First-principles data

HISS+SOC run on cubic HfNi4Au in F-43m finished: density of states within about 0.2 eV of the Fermi level = 0.418 states/eV per atom
GGA-PBEsol run on NiAs-type beryllium telluride, at p = 10 GPa finished: density of states within about 0.2 eV of the Fermi level = 0.160 states/eV per atom, mean Fermi velocity = 6.606 10⁵ m/s
r²SCAN run on hexagonal ZrAgIn in P-62m finished: density of states within about 0.2 eV of the Fermi level = 0.507 states/eV per atom, shear modulus (Hill average) = 47.72 GPa, Young's modulus (Hill average) = 124.7 GPa, elastic constant C11 = 168.9 GPa, elastic constant C12 = 70.36 GPa, elastic constant C13 = 89.72 GPa
AM05 run on monoclinic Mn2PtNi6 in C2/m finished: density of states within about 0.2 eV of the Fermi level = 1.450 states/eV per atom, spin polarisation near the Fermi level = -21.04 %, largest spin moment on one atom = 3.288 μB